r2SCAN+rVV10 predicts that the reaction O-H* + Hf(NO3)4 → O-Hf(NO3)3* + HNO3 on TiN(111), with a full layer of O in the places of the next N, and H on one O in three (0.93 nm² cell) has a H-O distance at the transition state (a bond that the reaction forms) of 0.98 Å, a Hf-O distance at the transition state (a bond that the reaction forms) of 2.10 Å, a O-H distance at the transition state (a bond that the reaction breaks) of 2.25 Å, a Hf-O distance at the transition state (a bond that the reaction breaks, shorter of two) of 2.38 Å, a Hf-O distance at the transition state (a bond that the reaction breaks, longer of two) of 2.64 Å and a lower bound on the transition state's imaginary frequency of 126 cm-1.

r2SCAN ΔSCF on r2SCAN+rVV10 geometries predicts that a C atom (bonded to 3 H and C) of intact adsorbed acetic acid on bare Mo(110) (coverage 0.89 per nm²) (remark: not checked against measurements) has a core-level C 1s binding-energy shift (relative to C bonded to 3 H and C in gaseous AcOH, after adding the adsorbate-free surface's work function) of -1.84 eV, an initial-state part of the C 1s shift (relative to C bonded to 3 H and C in gaseous AcOH, after adding the adsorbate-free surface's work function) of 0.47 eV and a final-state (screening) part of the C 1s shift (relative to C bonded to 3 H and C in gaseous AcOH, after adding the adsorbate-free surface's work function) of -2.31 eV.

r2SCAN predicts that a Zn atom (bonded to 4 O; 2.56 Å from the defect) at interstitial H (charge -1; as a hydroxyl; nearest metals In at 2.5 Å, Zn at 2.6 Å, In at 2.6 Å, Ga at 2.8 Å and Zn at 2.8 Å) in amorphous InGaZnO4 (cooled at 3 K/ps) (remark: such values missed their lab check; a learned potential made the glass; it may ionize in a larger cell; metals trap two of the electrons, and in HSE06 such forms are almost never as stable as charge +1) has a quadrupole coupling C_Q of ⁶⁷Zn of -12.8 MHz and a field-gradient asymmetry η of 0.59.

transition-state theory on optB88-vdW//r2SCAN+rVV10 gives MoOCl4 adsorbed on a full inhibitor layer of (dimethylamino)trimethylsilane (bound by SiMe3(NMe2) + H* → SiC3H9* + C2H7N; 2.8 per nm²), less one molecule per cell, on amorphous SiO2 with 4.1 OH per 100 Å² of surface (cell footprint 1.45 nm², gas pressure set to 10 Pa) (remark: not checked against measurements; one patch of a glass that a learned potential made; the slab has a lower form; with estimated vibrations) a log10 of the equilibrium fractional coverage by the intact molecule, ignoring reactions (400 °C) of -7.5.

rev-vdW-DF2//r2SCAN+rVV10 predicts that the reaction Mg(hfac)* + Hhfac(g) → Mg(hfac)2* + H* (on O) at a top Mg atom (originally bonded to 5 O) on clean MgO(100) surface (1.41 nm² supercell) (remark: not checked against measurements; a state may be metastable; crowded by its periodic images) has a reaction energy of the ligand's uptake of -1.17 eV.

HSE06 on r2SCAN+rVV10 geometries gives polar orthorhombic (Pca21) ZrO2 with Al on 6.25% of the cation sites and compensating vacancies on 1.56% of the O sites (cell relaxed to zero stress, single Zr30Al2O63 SQS, all units switched together through Pbcm, oxygen penetrating the cation planes) a theoretical band gap (at the transition state) of 4.91 eV.

r2SCAN+rVV10 predicts that an inhibitor layer of butylphosphonic acid (bound by BuPO3H2 → PC4H10O3* + H*) on wurtzite-type CoO(0001) surface with a bridging OH coverage of 5.7 nm⁻² (model of the native oxide of Co) (surface cell area 1.40 nm²) (remark: this method missed its lab check on layers' densities and losses; some protons have moved) has a saturation coverage (until sites run out or further molecules gain over 1.3 eV less than the first) of 2.8 molecules per nm².

HSE06 gives iron incorporated on the hafnium sublattice in monoclinic HfO2 [P21/c, #14] (charge 0, spin 2, about C1 symmetry, nucleus: Fe with 6 O at 1.82 to 2.26 Å, part of the defect and with the most spin) (remark: the ground state is unsure) a net spin on the atom (in its Voronoi cell) of 3.777 electrons, a net s spin on the atom (in its PAW sphere) of 0.020 electrons, a net p spin on the atom (in its PAW sphere) of 0.033 electrons and a net d spin on the atom (in its PAW sphere) of 3.686 electrons.